Simulation summary

HSE predicts that a neutral vacancy on the Zr sublattice in Zr2MoSi6 in C222 (36-atom cell) has an electronic density of states near the Fermi level (within about 0.4 eV) of 0.269 states/eV per atom. optB88-vdW gives W4Mo2C3 in Cm an electronic density of states near the Fermi level (within about 0.4 eV) of 0.588 states/eV per atom. r²SCAN gives TaRh7 in Fm-3m an electronic density of states near the Fermi level (within about 0.4 eV) of 1.001 states/eV per atom. vdW-DF predicts that Bi substituting for Ti in Ti6N2O in P-31m (16.7% Bi) has an electronic density of states near the Fermi level (within about 0.4 eV) of 0.535 states/eV per atom. LDA gives Ni-site Hf in B20 NiSi in P213 (1 in 16) an electronic density of states near the Fermi level (within about 0.4 eV) of 0.343 states/eV per atom. GGA-PBEsol gives Nb-site Ir in C15 NbCr2 (1 in 8) an electronic density of states near the Fermi level (within about 0.4 eV) of 1.126 states/eV per atom. WC gives tetragonal VIr an electronic density of states near the Fermi level (within about 0.4 eV) of 1.083 states/eV per atom. HSE gives Pd-site Ag (site 2 of 3) in La2ScPd4Sb3 in P-4m2 (12.5% Ag) an electronic density of states near the Fermi level (within about 0.4 eV) of 0.350 states/eV per atom.